First-principles data

rev-vdW-DF2 run on solid Sn(tBu)2(S2CNMe2)Cl, molecular crystal, sp. gr. P21/c, Z_prim = 4, one ordered configuration of the disordered crystal finished: average Sn-Cl bond distance = 2.552 Å, average Sn-S bond distance = 2.643 Å, average Sn-C bond distance = 2.234 Å, shortest non-bonded Cl...H distance between molecules = 2.65 Å, shortest non-bonded C...H distance between molecules = 2.68 Å, closest intermolecular H···H contact = 2.22 Å